Simulation summary

According to DFT-PBEsol, the (11-20) surface of YAgAl [P-6m2] (4.6 Å film) (remark: doubtful: the cells may differ in a second way, such as a distortion that only some of them made, so their differences needn't come from the stated change) has an electronic density of states near the Fermi level (within about 0.2 eV) of 1.068 states/eV per atom. According to hybrid DFT (HSE06), intermetallic Y$_{5}$PdIn$_{4}$(101) [P4/mmm, No. 123] (10.3 Å film) has an electronic density of states near the Fermi level (within about 0.2 eV) of 0.601 states/eV per atom. According to DFT-PBEsol, intermetallic ZrRhCuIn(110) [F$\bar{4}$3m, No. 216] (9.1 Å film) has an electronic density of states near the Fermi level (within about 0.2 eV) of 0.708 states/eV per atom. At the DFT (r2SCAN) level, intermetallic ZrVAg [P4/nmm, No. 129] shows an electronic density of states near the Fermi level (within about 0.2 eV) of 0.839 states/eV per atom. At the DFT (r2SCAN) level, intermetallic NbRh(110) [Pmma, No. 51] (6.5 Å film) shows an electronic density of states near the Fermi level (within about 0.2 eV) of 0.954 states/eV per atom. According to r2SCAN+SOC, NbMo6 [R-3] has an electronic density of states near the Fermi level (within about 0.2 eV) of 0.494 states/eV per atom. According to hybrid DFT (HSE06), intermetallic Co$_{3}$Pt$_{2}$Ni$_{4}$(110) [C2/m, No. 12] (9.7 Å film) (remark: doubtful: the cells may be in different spin or electronic states, so their differences needn't come from the stated change) has an electronic density of states near the Fermi level (within about 0.2 eV) of 0.193 states/eV per atom, a spin polarisation of the electronic states near the Fermi level of 2.00 % and a highest spin moment of any atom of 2.355 μ_B. According to DFT (r2SCAN), PdSeS [P3m1, No. 156] has an electronic density of states near the Fermi level (within about 0.2 eV) of 0.337 states/eV per atom and an avg. Fermi velocity v$_{F}$ of 4.745 10⁵ m/s. According to hybrid DFT (HSE06), the (010) surface of ScPdAu4 [C2/m] (17.3 Å film) has an electronic density of states near the Fermi level (within about 0.2 eV) of 0.341 states/eV per atom. According to DFT (LDA), intermetallic YNiAl$_{3}$(010) [Pnma, No. 62] (6.0 Å film) has an electronic density of states near the Fermi level (within about 0.2 eV) of 0.708 states/eV per atom. According to DFT (r2SCAN), a (101)-oriented film of intermetallic Hf$_{5}$AlPb$_{2}$ (about 7 Å thick, with Ge for the outermost Pb) has an electronic density of states near the Fermi level (within about 0.2 eV) of 0.856 states/eV per atom. At the MS-PBEl level, the (001) surface of Zr2VN2 [C2/m] (11.0 Å film) shows an electronic density of states near the Fermi level (within about 0.2 eV) of 0.489 states/eV per atom and a spin polarisation of the electronic states near the Fermi level of 31.24 %.